Computed values

r²SCAN+rVV10 gives Rb2TlAg2Br7 in I4/mmm an interband ε_2 at 0.5 eV of 5.6, an interband ε_2 at 0.75 eV of 6.1, an interband ε_2 at 1 eV of 7.2, an interband ε_2 at 1.25 eV of 5.8, an interband ε_2 at 1.5 eV of 2.7 and an interband ε_2 at 2 eV of 0.90.
r2SCAN meta-GGA predicts that Cu6SrAs4 in I4/mmm, No. 139 has an interband ε_2 at 3 eV of 10 and an interband ε_2 at 5 eV of 8.8.
r2SCAN meta-GGA predicts that Ga2RhSr6 in P-62m, No. 189 has an interband ε_2 at 3 eV of 6.2 and an interband ε_2 at 5 eV of 3.9.
r²SCAN+rVV10 predicts that CeCa2Tl3Se6 in C2/m, No. 12 has an interband ε_2 at 0.5 eV of 5.7, an interband ε_2 at 0.75 eV of 4.9, an interband ε_2 at 1 eV of 4.6, an interband ε_2 at 1.25 eV of 6.7, an interband ε_2 at 1.5 eV of 6.4 and an interband ε_2 at 2 eV of 5.6.
r2SCAN meta-GGA gives Rh2Ca in Fd-3m, No. 227 an interband ε_2 at 0.5 eV of 61, an interband ε_2 at 0.75 eV of 45, an interband ε_2 at 1 eV of 53, an interband ε_2 at 1.25 eV of 61, an interband ε_2 at 1.5 eV of 44 and an interband ε_2 at 2 eV of 18.
r2SCAN meta-GGA gives Cu2BaGe in Pmmn, No. 59 an interband ε_2 at 3 eV of 9.8 and an interband ε_2 at 5 eV of 6.1.
r²SCAN+rVV10 gives Tl4Hg3O2 in C2/m, No. 12 an interband ε_2 at 3 eV of 13 and an interband ε_2 at 5 eV of 5.4.
r2SCAN meta-GGA predicts that YNiCu2 in Cmcm has an interband ε_2 at 0.5 eV of 80, an interband ε_2 at 0.75 eV of 50, an interband ε_2 at 1 eV of 40, an interband ε_2 at 1.25 eV of 30, an interband ε_2 at 1.5 eV of 23 and an interband ε_2 at 2 eV of 20.